{"formula": "zircon-type ZrSiO4", "case": "N substitutional on O, net spin moment: 1 μB for charge +2, 0 μB for charge +1, metastable defect configuration for charge +2", "xc": "HISS", "remark": "one charge is never the lowest (negative U); the same atoms are lower as another defect; such values missed their lab check", "emission width at 0 K (electron capture at charge +2) [eV]": 0.69}
{"formula": "a 3-atom Re cluster on monolayer WS2", "xc": "r2SCAN+rVV10", "remark": "this method missed its lab check; reactions weren't searched for, so a lower one may exist", "energy of a form that breaks surface bonds, relative to the lowest intact form [eV]": -0.54}
{"formula": "C_O near the interface of an a-SiO2 layer on a-InGaZnO4 (model #2)", "case": "1.9 Å into the a-InGaZnO4 from interface 1", "xc": "HISS", "remark": "one site in one model; one charge is only metastable; the glass itself may hold the carrier; includes a wider rearrangement of the stack; an unsure charge correction; the same calculation in HSE06 missed its lab check", "transition level above valence band of amorphous InGaZnO4 (+6/+4) [eV]": 3.92}
{"formula": "amorphous oxide of Ga and Zn in the atomic ratio 1:5", "case": "H atom (neighbours Ga at 1.64 Å (which has 3 O), Zn at 1.73 Å (3 O); nearest O at 2.53 and 2.78 Å) at an O vacancy holding two H (charge +2; as one H on metal and a hydroxyl; the missing O was bonded to 1 Ga and 3 Zn; nearest metals Ga at 1.7 Å, Zn at 2.1 Å, Zn at 2.1 Å, Zn at 2.3 Å and Zn at 3.4 Å)", "xc": "DFT (r2SCAN)", "remark": "such values missed their lab check, which had only other elements; a learned potential made the glass", "quadrupole coupling C_Q of ²H [MHz]": 0.065, "field-gradient asymmetry η": 0.47}
{"formula": "a-Si:H with C_H = 10 at.% (simulation cell: H12Si108)", "case": "reaction Si-H + NH3 → Si-NH2 + H2 of one molecule with one Si-H bond, attack on Si at one representative 1.5 Å bond, its nearest-neighbour distances being 1.50 Å to H and 2.33, 2.35 and 2.48 Å to Si, with the outgoing H attached to 1 Si", "xc": "PBE0-D3(BJ) on r2SCAN+rVV10 geometries", "remark": "a learned potential made the glass", "theoretical gap of the cell at Γ (before the molecule comes) [eV]": 2.23, "theoretical gap of the cell at Γ (in the product) [eV]": 2.22}
{"formula": "wurtzite GaN", "sg": "P63mc", "case": "Ca on Ga's site next to F on N's site, charge -1, atom: N with 3 Ga at 1.87 to 1.90 Å and 1 Ca at 2.26 Å, 2.3 Å from the defect", "xc": "r2SCAN ΔSCF", "remark": "such values missed their lab check", "core-level N 1s binding-energy shift (relative to the perfect crystal) [eV]": -1.30, "initial-state part of the N 1s shift (relative to the perfect crystal) [eV]": -1.40, "final-state (screening) part of the N 1s shift (relative to the perfect crystal) [eV]": 0.10}
{"formula": "amorphous oxide of In and Zn in the atomic ratio 1:2", "case": "Zn atom (bonded to 3 O; to 4 O without the defect; 2.43 Å from the defect) at an O vacancy holding one H (charge +1; as H on metal; the missing O was bonded to 5 Zn; nearest metals Zn at 1.9 Å, Zn at 2.0 Å, Zn at 2.1 Å, Zn at 2.4 Å and Zn at 2.5 Å)", "xc": "DFT (r2SCAN)", "remark": "not checked against measurements; a learned potential made the glass; without the cell's charged background, about 0.2 eV higher per unit of positive charge; with the core hole its sign may differ", "initial-state Zn 1s binding-energy shift (relative to its element's mean in the defect-free film) [eV]": 0.66, "initial-state Zn 1s binding-energy shift (relative to the same atom without the defect) [eV]": 0.41}
{"formula": "the reaction Rh(cod)(Cp)* → Rh(cyclo[CCH2CH2CHCHCH2CH2CH])(Cp)* + H* on Rh(211) precovered with 1.1 (Cp) per nm²", "case": "1.78 nm² cell, cod: 1,5-cyclooctadiene", "xc": "rev-vdW-DF2", "remark": "this method missed its lab check on clean surfaces' barriers", "energy of the transition state relative to the gas-phase reactant [eV]": -1.92, "energy of the transition state less that on the clean surface, both relative to the gas [eV]": 0.91}
{"formula": "OH adsorbed on Mo(321) with a precoverage of 1.2 C6H6 nm⁻²", "case": "slab cell with a surface area of 1.67 nm²", "xc": "rev-vdW-DF2", "remark": "this method missed its lab check on clean surfaces", "formation energy (against H2O(g) and H2(g)) [eV]": -1.73}
{"formula": "sinoite (disilicon dinitride oxide)", "case": "C-C pair (C_N–C_N), charge +2, atom: C with 1 C at 1.42 Å and 2 Si at 1.75 to 1.86 Å, part of the defect", "xc": "r2SCAN ΔSCF", "remark": "such values missed their lab check", "initial-state part of the C 1s shift (relative to C on N's site at charge -1) [eV]": 6.10}
{"formula": "solid C9H18N3O6Sb (SMILES CN(C)C(=O)[O][Sb]([O]C(=O)N(C)C)[O]C(=O)N(C)C)", "case": "crystalline molecular solid, P21/c symmetry, primitive-cell Z = 4", "xc": "rev-vdW-DF2", "remark": "this method missed its lab check on differences between like compounds", "change in zero-point energy on sublimation [kJ/mol]": -6.6}
{"formula": "amorphous oxide of In and Ga in the atomic ratio 1:1", "case": "Ga atom (bonded to 6 O; 4.00 Å from the defect) at an O vacancy (charge +2; the missing O was bonded to 1 In and 2 Ga; nearest metals In at 2.2 Å, Ga at 2.4 Å, Ga at 2.8 Å, In at 2.9 Å and In at 3.4 Å)", "xc": "DFT (r2SCAN)", "remark": "not checked against measurements; a learned potential made the glass; includes a lasting rearrangement of the glass; without the cell's charged background, about 0.2 eV higher per unit of positive charge; with the core hole its sign may differ", "initial-state Ga 1s binding-energy shift (relative to its element's mean in the defect-free film) [eV]": -0.26, "initial-state Ga 1s binding-energy shift (relative to the same atom without the defect) [eV]": 0.02}